formula  space group  case  theory  remark  on-site force constant of Ca along the softest direction [eV/Å²]  on-site force constant of Ca along the intermediate principal axis [eV/Å²]  on-site force constant of Ca along the stiffest direction [eV/Å²]
β-Si3N4  P6_3/m  substitutional Ca impurity at the Si site (Ca_Si), charge -2  DFT (PBEsol)  its small supercell probably lowers the symmetry  14.1  17.9  23.1
zinc indium gallium oxide ZnInGaO4  R3m  substitutional Ca impurity at the Ga site (Ca_Ga), ordered model, charge -1  DFT (r2SCAN)  -  14.7  15.2  15.2
4H-SiC  P63mc  Ca on Si's site, 4H polytype, quasi-cubic (k) Si site, charge +1, 3 unpaired electrons  DFT (r2SCAN)  -  9.5  13.0  13.2
bixbyite In2O3  Ia-3  Ca on In's site, C2-symmetric In site, charge -1  hybrid DFT (HSE06)  -  9.0  11.7  13.6
cubic diamond (C)  -  substitutional Ca impurity (Ca_C), charge -1, 1 unpaired electron  hybrid DFT (HSE06)  from a small supercell, whose images affect the defect strongly  17.1  29.3  49.8